First-principles data

WMo2S5Te (P3m1) | GFN1-xTB (tight binding) (remark: doubtful: it relaxed to a cell whose proportions differ from the given one's by over 8%) | lowest optical phonon at the zone centre (negative if imaginary): 21.10 cm⁻¹
ZnAgSr (P4/nmm) | PET-MAD-S 1.6 (machine-learned potential) | lowest optical phonon at the zone centre (negative if imaginary): 60.03 cm⁻¹
SrRbCO3F (P-6m2), (10-10) biaxial strain, ε_∥ = +2%, ε_⊥ = 0 | r2SCAN | lowest optical phonon at the zone centre (negative if imaginary): 78.65 cm⁻¹ | mean electronic relative permittivity: 2.273 | long-wavelength refractive index (mean over directions): 1.508
AuCo7 (Fm-3m) | r2SCAN | lowest optical phonon at the zone centre (negative if imaginary): 91.36 cm⁻¹